Computed values

[DFT (r2SCAN)] Fe3GaN in #63, under biaxial strain of +1.5% in the (001) plane: calculated band gap = 0.00 eV
[WC] CaWF6 in #225: calculated band gap = 0.00 eV